Simulation summary

Task: estimate the PBEsol result for Cs2Na2Mg4As3P (space group I4mm).
Answer: computed lowest direct band-gap energy E_dir 0.920 eV

Task: estimate the PBEsol result for ScGaAlN3 (space group I4mm).
Answer: computed lowest direct band-gap energy E_dir 0.716 eV

Q: What does evGW@r²SCAN give for Ca4AsSbO (space group I4mm)?
A: The computed lowest direct band-gap energy E_dir is 2.915 eV.

Task: estimate the PBEsol result for Sb2SO6 (space group C2/c).
Answer: computed lowest direct band-gap energy E_dir 3.022 eV

Q: What does LC-ωPBE give for InGaZnO4 (space group R3m) (uniaxial strain ∥ [11-20]: -1.5%)?
A: The computed lowest direct band-gap energy E_dir is 8.448 eV, the strain energy is 1.565 meV per atom and the σ (uniaxial, tension positive) is -2.898 GPa.
In experiments on unstrained InGaZnO4 (R-3m), the band gap is 3.5 eV (single crystal).

Task: estimate the HSE06 result for Rb2CdF2Cl2 (space group I4/mmm) (1.5 GPa).
Answer: computed lowest direct band-gap energy E_dir 5.657 eV

Q: What does mBJ give for HfZrN2O (space group I4mm)?
A: The computed lowest direct band-gap energy E_dir is 2.977 eV.

Q: What does N12-SX give for B4P2AsSb (space group R3m) (12 GPa)?
A: The computed lowest direct band-gap energy E_dir is 2.695 eV.